First-principles data

When YAg5 (space group P4/mmm) is calculated with BEEF-vdW, the lowest optical phonon frequency at Γ (imaginary shown as negative) is 67.28 cm⁻¹.
We ran r²SCAN+D3(BJ) on Al4P2AsSb (space group R3m) and found that its orientationally averaged effective hole mass (harmonic average) is 0.285 m_0.
When InY2 (space group P6_3/mmc) (ε_[1-100] = -1.2%, uniaxial) is calculated with r2SCAN (remark: without LO-TO splitting), the top zone-centre optical mode is 171 cm⁻¹.
When SnHgCuNaSe4 (space group I-4) is calculated with PET-MAD-S 1.6 (machine-learned potential), the E_f is -0.5 eV atom⁻¹.
When TlPbGaCl6 (space group P3) is calculated with r²SCANh, the calculated bandgap energy is 4.4 eV.
We ran DD-r²SCANH on PbCaAg2Br6 (space group R3) and found that its calculated bandgap energy is 4.8 eV.
When GaNiO3 (space group P6_3/mmc) is calculated with CHGNet 0.3.0 (machine-learned potential), the lowest optical phonon frequency at Γ (imaginary shown as negative) is -72.05 cm⁻¹.
When Ru3CN2 (space group Amm2) (with the lattice vectors of Ta3CN2) is calculated with HSE06, the density of electronic states g(E) within roughly 0.2 eV on either side of the Fermi level is 0.418 states/eV per atom.
When Ir2Ti2Ca (space group I4/mmm) is calculated with PBEsol, the density of electronic states g(E) within roughly 0.2 eV on either side of the Fermi level is 0.817 states/eV per atom.
When ZnZrMg (space group P4/nmm) is calculated with HSE06 (remark: without LO-TO splitting), the top zone-centre optical mode is 233 cm⁻¹.
When CaBaGe4O10 (space group P1) is calculated with r2SCAN, the atomic volume is 12 Å^3/atom.
We ran GFN1-xTB (tight binding) on Si2Ge3C (space group Imm2) (sheared by +0.75% between the [010] and [100] axes) and found that its lowest optical phonon frequency at Γ (imaginary shown as negative) is 72.92 cm⁻¹.
When Al2PtIr (space group Fm-3m) is calculated with MACE-MPA-0 (machine-learned potential), the atomic volume is 14 Å^3/atom.
When AlIn6N7 (space group I-4m2) is calculated with r2SCAN, the atomic volume is 15 Å^3/atom.
When Cd2Sn2SSe3 (space group P3m1) is calculated with PBEsol, the orientationally averaged effective hole mass (harmonic average) is 0.512 m_0.
When B1 lutetium monoselenide is calculated with sX-LDA, the calculated bandgap energy is 0.0 eV.
When Cr4W3Nb2 (space group P-3m1) is calculated with PBEsol, the lowest optical phonon frequency at Γ (imaginary shown as negative) is 119.4 cm⁻¹.
When AsNO (space group Cc) is calculated with HSE06, the calculated lowest direct bandgap is 4.896 eV.
When Cu3O (space group P-31m) is calculated with MS-B86bl, the density of electronic states g(E) within roughly 0.4 eV on either side of the Fermi level is 0.267 states/eV per atom.
When Cu2Hf2Si2AsP (space group P4mm) is calculated with LAK, the density of electronic states g(E) within roughly 0.2 eV on either side of the Fermi level is 0.150 states/eV per atom.
When Ag2SrS2 (space group P-3m1) is calculated with HISS+SOC, the calculated lowest direct bandgap is 2.320 eV, the orientationally averaged effective hole mass (harmonic average) is 0.533 m_0, the isotropic shear modulus μ (Hill approximation) is 28.68 GPa, the E_VRH is 74.19 GPa, the elastic stiffness constant C11 is 101.4 GPa and the elastic stiffness constant C12 is 40.47 GPa.
When tetragonal diplatinum silicide (ε_[001] = -2%, uniaxial) is calculated with r2SCAN, the product of resistivity and electron mean free path in the ab plane is 16.70 10⁻¹⁶ Ω m², the ρλ along the c-axis is 6.370 10⁻¹⁶ Ω m², the strain-induced change in total energy is 3.936 meV/atom and the stress along the uniaxial loading direction (positive for tension) is -3.752 GPa.
When ilmenite-type MgSnO3 (space group R-3) is calculated with r2SCAN, the total (electronic + ionic) dielectric constant is 10. Experimentally, MgSnO3 (phase not stated) has a static permittivity of 33 (ceramic, 293 K, at 1 MHz).
We ran PBEsol on LiAg (space group R-3m) and found that its ρph(300 K) in the ab plane is 4.798 uOhm cm, its phonon resistivity ρph parallel to c at T = 300 K is 7.656 uOhm cm, its e-ph coupling constant is 0.282 and its mean free path le of conduction electrons at 300 K is 16.96 nm.
We ran SOGGA on HgSrSi (space group P6_3/mmc) (uniaxial [0001] strain of +2.4%, laterally clamped) and found that its strain-induced change in total energy is 2.608 meV/atom and its stress along the uniaxial loading direction (positive for tension) is 1.248 GPa.
When Al3IrMg2 (space group P6_3/mmc) is calculated with HISS+SOC, the calculated bandgap energy is 0.0 eV.
We ran r²SCAN+rVV10 on PtIrNiV (space group Pmmm) and found that its atomic volume is 13 Å^3/atom.
We ran SevenNet-0 (machine-learned potential) on Ag2CdSiO4 (space group I-42m) and found that its isotropic shear modulus μ (Hill approximation) is 12.74 GPa, its E_VRH is 36.57 GPa, its elastic stiffness constant C11 is 114.8 GPa, its elastic stiffness constant C12 is 88.97 GPa, its elastic stiffness constant C13 is 78.73 GPa and its elastic stiffness constant C33 is 126.0 GPa.
We ran LDA on InAl3P4 (space group Cm) (remark: doubtful: it includes the strain energy of another functional's geometry) and found that its mixing enthalpy with respect to P63mc InP and P63mc AlP is 12.98 meV/atom.
When GaCd2LiTe4 (space group I-42m) (at 3 GPa) is calculated with N12, the calculated bandgap energy is 1.4 eV.
When Hf2Ti3Ir (space group R-3m) is calculated with r2SCAN, the atomic volume is 18 Å^3/atom.
We ran HSE06 on Ga2Ca3Sb4 (space group C2/c) and found that its E_f is -0.7 eV atom⁻¹.